We ran r2SCAN+rVV10 on Th4As3Se [Pmmm] and found that its volume is 27 Å³ per atom.
We ran r2SCAN on TiPt2Cu [I4/mmm] and found that its volume is 14 Å³ per atom.